| Formula | Space group | Case | Method | Remark | Result |
|---|---|---|---|---|---|
| ZrHf2Si2Ge | Cmmm | under an applied pressure of 15 GPa | DFT (PBE) | - | electronic density of states near the Fermi level (within about 0.2 eV) 0.400 states/eV per atom |
| LiAu2 | P-3m1 | +3.6% biaxial strain in the (0001) plane | DFT (PBE) | - | electronic density of states near the Fermi level (within about 0.2 eV) 0.253 states/eV per atom; mean Fermi velocity ⟨vF⟩ 11.63 10⁵ m/s; average in-plane stress (σxx + σyy)/2 (tensile > 0) 6.630 GPa |
| La3Si2 | P4/mbm | ε_biax = -1.6% in the (001) plane | DFT (PBEsol) | - | electronic density of states near the Fermi level (within about 0.2 eV) 1.120 states/eV per atom |
| Ga2AlN2Sb | P3m1 | - | TPSS | doubtful | electronic density of states near the Fermi level (within about 0.2 eV) 0.225 states/eV per atom |
| Zr2InS3 | P-3m1 | under an applied pressure of 0.5 GPa | revPBE | - | electronic density of states near the Fermi level (within about 0.2 eV) 0.469 states/eV per atom |
| Ga4N | P-43m | - | DFT (PBE) | - | electronic density of states near the Fermi level (within about 0.2 eV) 0.499 states/eV per atom |
| MnFe2 | P-3m1 | ε_biax = -0.75% in the (10-10) plane | DFT (PBEsol) | - | electronic density of states near the Fermi level (within about 0.2 eV) 1.270 states/eV per atom; mean Fermi velocity ⟨vF⟩ 2.693 10⁵ m/s; electron spin polarization in an energy window around EF 52.09 %; maximum site-projected spin moment 2.057 Bohr magnetons |
| LaFe3Si2 | P6/mmm | in the unit cell of LaRu3Si2 | DFT (PBE) | - | electronic density of states near the Fermi level (within about 0.2 eV) 1.041 states/eV per atom; electron spin polarization in an energy window around EF -45.02 %; maximum site-projected spin moment 1.455 Bohr magnetons |